Simulation summary

At the DFT (PBEsol) level, the (101) surface of BaNiGe (P4/nmm) (11.3 Å film) shows an E_vac − EF of 3.22 eV. According to DFT (PBEsol), a (1 0 0)-oriented surface of tetragonal Sn2AgLa2 (P4/mbm) (7.6 Å film) has an E_vac − EF of 2.94 eV. At the DFT (PBEsol) level, a (11-20)-oriented surface of trigonal Sc2O (P-3m1) (8.0 Å film) shows an E_vac − EF of 3.16 eV. At the DFT (PBEsol) level, a film, in (110) orientation, of AlRhFeHf (about 9 Å thick, with In for the outermost Al) shows an E_vac − EF of 4.34 eV. According to r2SCAN+SOC, the (0001) surface of VMo6 (R-3m) (6.3 Å film) has an E_vac − EF of 3.90 eV. At the r2SCAN+SOC level, a (1 1 0)-oriented surface of tetragonal MoNb4Ta4 (I4/mmm) (13.8 Å film) shows an E_vac − EF of 4.69 eV. At the DFT (PBEsol) level, a (1 0 0)-oriented surface of tetragonal Os2PuSi2 (I4/mmm) (4.1 Å film) shows an E_vac − EF of 4.44 eV. According to vdW-DF2, a (1 1 0)-oriented surface of monoclinic V2Nb2C3 (C2/m) (8.7 Å film) has an E_vac − EF of 3.84 eV.